{"compound": "Tl2SrSe2", "space_group": "R-3m", "method": "r2SCAN+rVV10", "m*_DOS,e [m_0]": 1.54, "smallest principal value of the conduction-band effective mass tensor [m_0]": 0.45, "maximum directional electron effective mass [m_0]": 0.48, "vertical energy gap from the conduction band edge to the next band up [eV]": 0.39, "density of states effective mass of holes m_dh [m_0]": 0.36, "effective hole mass m_h* along the direction of smallest mass [m_0]": 0.26}
{"compound": "Li3Zn3PTe3", "space_group": "Cmc21", "method": "HSE06", "computed band gap E_g [eV]": 2.10}
{"compound": "SrMg5Sb4", "space_group": "P-3m1", "method": "r2SCAN+rVV10", "calculated density [g/cc]": 4.14, "formation energy ΔE_cp relative to the most competing phases [meV per atom]": 8, "E_coh per atom [eV per atom]": 2.92}
{"compound": "Ge₃P₂", "space_group": "Imma, #74", "method": "r2SCAN", "formation energy [eV per atom]": 0.01}